DFT results

Boltzmann equation in PET-MAD, on a structure that the potential relaxed and DFT didn't gives Ca$_{2}$PtO$_{4}$ (Pbam, no. 55) (temperature: 300) a share of the lattice thermal conductivity that is tunnelling between modes at 300 K by the Boltzmann equation in a learned potential of 1.81 %, a share of the heat-carrying phonons' scattering that is by four-phonon collisions at 300 K by the Boltzmann equation in a learned potential of 7.0 %, a free path beyond which half of the heat is carried at 300 K by the Boltzmann equation in a learned potential of 43.0 nm, a lattice thermal conductivity along a at 300 K by the Boltzmann equation in a learned potential of 7.77 W/(m K), a lattice thermal conductivity along b at 300 K by the Boltzmann equation in a learned potential of 11.04 W/(m K) and a lattice thermal conductivity along c at 300 K by the Boltzmann equation in a learned potential of 29.16 W/(m K).
Boltzmann equation in PET-MAD, on a structure that the potential relaxed and DFT didn't gives LaPtSbO$_{6}$ (P312, no. 149) (temperature: 300) a share of the lattice thermal conductivity that is tunnelling between modes at 300 K by the Boltzmann equation in a learned potential of 2.50 %, a share of the heat-carrying phonons' scattering that is by four-phonon collisions at 300 K by the Boltzmann equation in a learned potential of 5.5 %, a free path beyond which half of the heat is carried at 300 K by the Boltzmann equation in a learned potential of 25.3 nm, a lattice thermal conductivity along a at 300 K by the Boltzmann equation in a learned potential of 7.83 W/(m K), a lattice thermal conductivity along b at 300 K by the Boltzmann equation in a learned potential of 7.83 W/(m K) and a lattice thermal conductivity along c at 300 K by the Boltzmann equation in a learned potential of 4.80 W/(m K).